Simulation summary

Q: What does r²SCAN give for tetragonal Pd5Sc4Y in P4/mmm?
A: The interband contribution to ε_2 at 3 eV is 4.5 and the interband contribution to ε_2 at 5 eV is 13.

Task: estimate the r²SCAN result for tetragonal AgSe3 in I4/mmm.
Answer: interband contribution to ε_2 at 0.5 eV 131, interband contribution to ε_2 at 0.75 eV 27, interband contribution to ε_2 at 1 eV 12, interband contribution to ε_2 at 1.25 eV 7.6, interband contribution to ε_2 at 1.5 eV 25 and interband contribution to ε_2 at 2 eV 28

Q: What does r²SCAN give for rhombohedral Sc8Ge3Te4Se in R-3m?
A: The interband contribution to ε_2 at 3 eV is 10 and the interband contribution to ε_2 at 5 eV is 7.7.

Q: What does r²SCAN give for hexagonal Ga3NiLa3Ge2 in P-62m?
A: The interband contribution to ε_2 at 0.5 eV is 25, the interband contribution to ε_2 at 0.75 eV is 23, the interband contribution to ε_2 at 1 eV is 26, the interband contribution to ε_2 at 1.25 eV is 23, the interband contribution to ε_2 at 1.5 eV is 30 and the interband contribution to ε_2 at 2 eV is 29.

Task: estimate the r²SCAN result for NbPt6Cu in P4/mmm.
Answer: interband contribution to ε_2 at 3 eV 19 and interband contribution to ε_2 at 5 eV 7.0

Task: estimate the r²SCAN result for trigonal Al6PdCa2 in P-3m1.
Answer: interband contribution to ε_2 at 3 eV 13 and interband contribution to ε_2 at 5 eV 5.2

Task: estimate the r²SCAN result for tetragonal In2IrMgBa in P4/mmm.
Answer: interband contribution to ε_2 at 3 eV 17 and interband contribution to ε_2 at 5 eV 5.0

Q: What does r²SCAN give for CuGaAl4 in I41/amd?
A: The interband contribution to ε_2 at 3 eV is 23 and the interband contribution to ε_2 at 5 eV is 4.6.